First-principles data

W3Mo5N8 [Cm], neutral point defect V_{N} (site 6 of 6), 32-atom host supercell / DFT (r2SCAN) / mean outward relaxation of the nearest neighbours around the defect 0.021 Å / maximum atomic displacement in the host lattice 0.162 Å
CdZn3S4 [P3m1], neutral point defect Cd_{Zn} (site 1 of 3), 32-atom host supercell / DFT-PBEsol / mean outward relaxation of the nearest neighbours around the defect 0.133 Å / maximum atomic displacement in the host lattice 0.154 Å
ilmenite-type zinc metagermanate, neutral point defect Zn_{Ge}, 40-atom host supercell / DFT-PBE / mean outward relaxation of the nearest neighbours around the defect 0.106 Å / maximum atomic displacement in the host lattice 0.154 Å
Sn2Si4C3Ge3 [Pmm2], neutral point defect V_{Si} (next to 4 C), 24-atom host supercell / DFT-PBEsol (remark: doubtful: the cell, or its vacuum, may be too small for this result) / mean outward relaxation of the nearest neighbours around the defect 0.776 Å / maximum atomic displacement in the host lattice 1.129 Å
Ag9InGaBi [P3], neutral Ag vacancy (next to 8 Ag, 1 Bi, 1 Ga and 2 In), 36-atom cell / DFT-PBE / mean outward relaxation of the nearest neighbours around the defect -0.043 Å / maximum atomic displacement in the host lattice 0.187 Å
BeTiNi2 [P4/mmm], neutral Be-on-Ni antisite, 32-atom cell / DFT-PBEsol / mean outward relaxation of the nearest neighbours around the defect 0.035 Å / maximum atomic displacement in the host lattice 0.060 Å
SrBaF4 [P4/mmm], neutral point defect V_{F}, 24-atom host supercell / DFT-PBEsol / mean outward relaxation of the nearest neighbours around the defect 0.004 Å / maximum atomic displacement in the host lattice 0.070 Å
alpha-germanium(II) telluride [R3m], neutral point defect Ge_{Te}, biaxial ε∥ = +1% on (0001), 32 atoms/cell / DFT-PBEsol / mean outward relaxation of the nearest neighbours around the defect -0.209 Å / maximum atomic displacement in the host lattice 0.316 Å
diamond-cubic Ge [Fd-3m], neutral Ge vacancy, 54-atom cell / DFT-PBEsol / mean outward relaxation of the nearest neighbours around the defect -0.426 Å / maximum atomic displacement in the host lattice 0.426 Å
Li3BaGaTe4 [P-43m], neutral point defect V_{Li}, 36-atom host supercell / DFT-PBEsol / mean outward relaxation of the nearest neighbours around the defect 0.230 Å / maximum atomic displacement in the host lattice 0.937 Å
NaNO2 [Imm2], neutral O vacancy, 32-atom cell / DFT (r2SCAN) / mean outward relaxation of the nearest neighbours around the defect -0.574 Å / maximum atomic displacement in the host lattice 0.575 Å
Cd2Mn3O8 [P63mc], neutral point defect V_{O} (next to 1 Cd and 3 Mn), 26-atom host supercell / DFT-PBE / mean outward relaxation of the nearest neighbours around the defect -0.082 Å / maximum atomic displacement in the host lattice 0.326 Å
Ba2ZrTiO6 [Fm-3m], neutral point defect V_{Ba}, 40-atom host supercell / DFT (r2SCAN) / mean outward relaxation of the nearest neighbours around the defect 0.072 Å / maximum atomic displacement in the host lattice 0.075 Å
Y3Pd4 [R-3], neutral point defect V_{Pd} (site 2 of 3), 28-atom host supercell / DFT (r2SCAN) / mean outward relaxation of the nearest neighbours around the defect -0.016 Å / maximum atomic displacement in the host lattice 0.054 Å
InGaN2 [R3m], neutral point defect V_{Ga}, 28-atom host supercell / DFT-PBEsol / mean outward relaxation of the nearest neighbours around the defect 0.331 Å / maximum atomic displacement in the host lattice 0.392 Å
HfZrCN [R3m], neutral point defect Hf_{Zr}, 28-atom host supercell / DFT-PBE / mean outward relaxation of the nearest neighbours around the defect -0.022 Å / maximum atomic displacement in the host lattice 0.028 Å